With HSE06, we obtain for BiGe7O15F in P1 (no spin) a calculated VBM–CBM gap of 4.71 eV.

With r2SCAN, we obtain for UCoC in P42/mmc a max. atomic moment of 1.81 Bohr magnetons, a μ_0M of 0.28 T, a magnitude of the spin polarization at the Fermi level of 75 % and a ferromagnetic stabilization energy relative to the lowest competing magnetic order of -56 meV per magnetic atom.